## TmAgSe2 (space group P2_12_12_1), F atom occupying a Se lattice site, site 4a at 0.23 0.58 0.73
r2SCAN with HSE06 band edges results
remark: 4f levels left out
trap level Et − Ev (−/+): 1.56 eV
trap depth Ec − Et (−/+): 0.49 eV

## diantimony trisulfide (Sb2S3) (space group C2/m), Sn atom occupying a Sb lattice site, site 4i at 0.13 0 0.49
r2SCAN+rVV10 with HSE06 band edges results
trap level Et − Ev (−/+): 0.67 eV
trap depth Ec − Et (−/+): 0.94 eV

## CaAgP (space group P-62m), Ca vacancy
r2SCAN with HSE06 band edges results
trap level Et − Ev (−/0): 0.02 eV
trap depth Ec − Et (−/0): 0.13 eV
trap level Et − Ev (2−/−): 0.09 eV
trap depth Ec − Et (2−/−): 0.06 eV

## Mg6ZrO8 (space group Fm-3m), Zr interstitial
DD-RSH-CAM results
remark: further charges may be stable; The perfect crystal gains by a distortion that a defect or a carrier set off in another calculation, so it is probably unstable at 0 K, and these numbers are for the undistorted form
trap level Et − Ev (3+/4+): 5.49 eV
trap depth Ec − Et (3+/4+): 2.64 eV
trap level Et − Ev (2+/3+): 6.39 eV
trap depth Ec − Et (2+/3+): 1.74 eV
trap level Et − Ev (+/2+): 7.15 eV
trap depth Ec − Et (+/2+): 0.98 eV